- TiNb2Si2 in P4/mbm, under biaxial strain of -0.75% in the (001) plane: PBEsol average DOS within approximately ±0.2 eV of the Fermi level 0.280 states/eV per atom, E_strained − E_unstrained 2.043 meV per atom, direction-averaged in-plane stress σip (positive for tension) -2.938 GPa